Simulation summary

[r²SCAN] KCu2Se2 (space group I4/mmm): density = 5.02 g/cm³, energy above competing phases = -23 meV/atom, cohesive energy = 3.39 eV/atom, states at Fermi level = 0.52 per eV per atom
[r2SCAN+U+rVV10] CrO(PO4) (space group P4/n): density = 3.55 g/cm³, energy above competing phases = 37 meV/atom
[r²SCAN] MnFe4 (space group Fmmm): density = 7.64 g/cm³, energy above competing phases = 86 meV/atom, cohesive energy = 4.29 eV/atom, states at Fermi level = 0.78 per eV per atom
[r²SCAN] Gd6TeO12 (space group R-3): density = 7.78 g/cm³, energy above competing phases = -42 meV/atom, cohesive energy = 6.47 eV/atom
[r²SCAN] MgBeSn2P4 (space group I-4): density = 3.67 g/cm³, energy above competing phases = 30 meV/atom, cohesive energy = 3.52 eV/atom
[r²SCAN] PdCu7 (space group Fm-3m): density = 9.57 g/cm³, energy above competing phases = 6 meV/atom, cohesive energy = 3.97 eV/atom, states at Fermi level = 0.26 per eV per atom
[r²SCAN] Fe6AlB2 (space group Immm): density = 6.85 g/cm³, energy above competing phases = 89 meV/atom, cohesive energy = 5.03 eV/atom, states at Fermi level = 0.50 per eV per atom
[r2SCAN+rVV10] tetragonal ZrOS (space group P4/nmm): density = 5.64 g/cm³, energy above competing phases = 8 meV/atom, cohesive energy = 6.81 eV/atom; vs lab value: ZrOS (phase not stated): density 4.87 g/cm³
[r2SCAN+U] monoclinic FeAsO4: density = 4.30 g/cm³, energy above competing phases = -30 meV/atom; vs lab value: density 4.32 g/cm³ (monoclinic, single crystal, specific gravity)
[r2SCAN+rVV10] K2As2P (space group Fmmm): density = 2.88 g/cm³, energy above competing phases = 19 meV/atom, cohesive energy = 2.82 eV/atom
[r2SCAN+D4] MoTeSe (space group P-3m1): density = 7.20 g/cm³, energy above competing phases = 29 meV/atom
[r²SCAN] trirutile-type Bi2MgO6: density = 7.81 g/cm³, cohesive energy = 3.98 eV/atom
[r2SCAN+rVV10] IrGa2 (space group Cmcm): density = 12.11 g/cm³, energy above competing phases = -5 meV/atom, cohesive energy = 5.05 eV/atom, states at Fermi level = 0.17 per eV per atom
[r2SCAN+U] Li4Mn3Ti5O16 (space group P1): density = 3.82 g/cm³, energy above competing phases = 22 meV/atom
[r²SCAN] KIr2O6 (space group P-31m): density = 6.25 g/cm³, energy above competing phases = 27 meV/atom, cohesive energy = 4.56 eV/atom, states at Fermi level = 0.13 per eV per atom
[r2SCAN+rVV10] Ag2HgGeTeSe3 (space group P1): density = 6.67 g/cm³, energy above competing phases = 20 meV/atom, cohesive energy = 2.91 eV/atom